[PBEsol+D3] Sn₃Se₂S₄ (space group No. 2), two-dimensional structure, 1L (remark: doubtful): average electron effective mass = 0.34 m0
[non-SCC DFTB+LJ (tight binding)] BN (space group No. 187), two-dimensional structure, 3-layer stack: average electron effective mass = 0.53 m0
[LDA (VWN)] 2H-SnS₂, two-dimensional structure, 1L: average electron effective mass = 0.37 m0
[PBEsol] hexagonal Li₃Sb: average electron effective mass = 0.28 m0
[r2SCAN] Al₄ScYN₆ (space group No. 8): average electron effective mass = 0.44 m0
[LDA] 1T-SnSe2 (space group P-3m1), sheet, 5 layers: average electron effective mass = 0.31 m0
[PBE] In3Al2P5 (space group Imm2): average electron effective mass = 0.11 m0
[LDA] ordered GaP₀.₈As₀.₂ (space group No. 44): average electron effective mass = 0.07 m0
[PBEsol] NbTaNa₂O₆ (space group No. 123) (remark: doubtful): average electron effective mass = 0.39 m0
[PBE+D3(BJ)] ordered MoSe₁.₄Te₀.₆ (space group No. 8) (remark: doubtful): average electron effective mass = 0.54 m0
[PBE+D3(BJ)] BiAgCs₂ (space group No. 63): average electron effective mass = 0.20 m0
[r2SCAN] Sn₄TeS₃Se₄ (space group No. 156): average electron effective mass = 0.39 m0
[rev-vdW-DF2] MoWS₃Se (space group No. 8), two-dimensional structure, 1L (remark: doubtful): average electron effective mass = 0.46 m0
[LDA] Ga₃Al₅Te₃Se₃S₂ (space group No. 6): average electron effective mass = 0.47 m0
[GLLB-SC] beta-PbO: average electron effective mass = 0.37 m0
[PBE] WSSe (space group No. 160), two-dimensional structure, 1L (remark: doubtful): average electron effective mass = 0.66 m0
[PBEsol] Al₂GaIn₂P₅ (space group No. 160): average electron effective mass = 0.13 m0
[PBE] Li3Ag2F5 (space group Immm): average electron effective mass = 0.58 m0
[rSCAN] Ge₃C₅ (space group No. 215): average electron effective mass = 0.32 m0
[PBE+D3(BJ)] HfSn2Se6 (space group C2/m), sheet, 2 layers (remark: doubtful: the gap is so narrow that the bands may be inverted): average electron effective mass = 0.78 m0
[GLLB-SC] Pt₂TiS₂Se₄ (space group No. 8), two-dimensional structure, 2-layer stack: average electron effective mass = 1.00 m0
[r2SCAN] Zn₄Cd₈SeS₇Te₄ (space group No. 1): average electron effective mass = 0.14 m0
[r2SCAN] ordered GaSe₀.₅S₀.₅, two-dimensional structure: average electron effective mass = 0.35 m0
[PBE] ordered Sc₀.₅In₀.₅N (space group No. 166) (remark: doubtful): average electron effective mass = 0.70 m0
[PBE+D3(BJ)] Janus SnSSe (space group P3m1), sheet, 4 layers: average electron effective mass = 0.36 m0
[PBEsol] Mo₂W₂SeS₃Te₄, two-dimensional structure: average electron effective mass = 0.54 m0
[PBEsol] ZnCdMgO₃ (space group No. 44): average electron effective mass = 0.17 m0
[BLYP] InScO₃ (space group No. 161): average electron effective mass = 0.42 m0
[LDA] Ga₄CdMgO₈ (space group No. 216): average electron effective mass = 0.25 m0
[LDA+SOC] Na₃BSe₂S (space group No. 9): average electron effective mass = 1.23 m0
[r²SCAN+D3(BJ)] PtHfS₂Se₂ (space group No. 6): average electron effective mass = 0.42 m0
[rev-vdW-DF2] W2Se3S (space group Cm) (remark: doubtful): average electron effective mass = 0.53 m0